Calculated properties

monoclinic Ru17PtRh6 in C2, no. 5 by BLYP → density of states N(E) averaged over approximately E_F ± 0.4 eV 0.989 states/eV per atom